Crystal & Symmetry & Functional & ρλ figure of merit for basal-plane transport [10⁻¹⁶ Ω m²] & out-of-plane (c-axis) ρλ product [10⁻¹⁶ Ω m²] & Polycrystalline Poisson's ratio ν (Hill average) & Longitudinal wave speed c$_L$ in a polycrystal [km s⁻¹] & Speed of sound (shear waves, polycrystal) [km s⁻¹] & Debye characteristic temperature from elastic data [K] \\
\hline
Rh2InSn & P4/mmm & PBEsol & 15.43 & 7.034 & 0.375 & 4.579 & 2.046 & 270.1 \\